DFT results

[LDA+U] TiHfPbSrO6 (I-4) (remark: doubtful: the cell and its end members may not have kept one structure): energy relative to the composition-weighted average of Sr2HfTiO6 and Pb2HfTiO6 in their I4/m forms = -0.575 meV/atom